Computed values

Calculations on an O atom (bonded to 2 In and 1 Zn; 2.96 Å from the defect) at an O vacancy holding two H (charge 0; as two H on metals; the missing O was bonded to 2 In and 2 Zn; nearest metals In at 2.2 Å, In at 2.2 Å, Zn at 2.6 Å, Zn at 3.1 Å and In at 3.7 Å) in amorphous indium gallium zinc oxide with an atomic ratio of In:Ga:Zn = 2:1:2 with LAK on r²SCAN geometries (remark: such values missed their lab check; a learned potential made the glass) yield a nuclear quadrupole coupling constant C_Q of ¹⁷O of 5.32 MHz.
With PBEsol (partly with r²SCAN force constants) + T-matrix and Boltzmann transport, we obtain for Br on Ge's site in zinc-blende GeSi in F-43m (ordered model, charge +1, no free-carrier scattering, 1e20 defects/cm³) (remark: the same calculation in r2SCAN missed its lab check on dopants that give free carriers; rough, as its electronic state depends on the k-points; the real, disordered material conducts heat much less well) an average inverse relaxation time for phonon-defect scattering at 0.5 THz (force-constant change ΔK only) of 0.091 ns⁻¹, an average inverse relaxation time for phonon-defect scattering at 1 THz (force-constant change ΔK only) of 1.7 ns⁻¹, an average inverse relaxation time for phonon-defect scattering at 1.5 THz (force-constant change ΔK only) of 20 ns⁻¹, an average inverse relaxation time for phonon-defect scattering at 2 THz (force-constant change ΔK only) of 150 ns⁻¹, an average inverse relaxation time for phonon-defect scattering at 3 THz (force-constant change ΔK only) of 95 ns⁻¹ and an average inverse relaxation time for phonon-defect scattering at 4 THz (force-constant change ΔK only) of 110 ns⁻¹.